First-principles data

Formula & System & Theory & Remark & C$_Q$(¹⁴N) [MHz] & Quadrupole asymmetry parameter \\
\hline
β-silicon nitride & germanium–oxygen complex (Ge$_\text{Si}$–O$_\text{i}$), charge -1, spin 1/2, about C1 symmetry, nucleus: N with 2 Si at 1.71 to 1.78 Å and 1 Ge at 1.82 Å, 2.17 Å from the atom with the most spin & HSE06 & this charge is never the stable one; the sign means little, as η is near 1 & 1.60 & 0.95 \\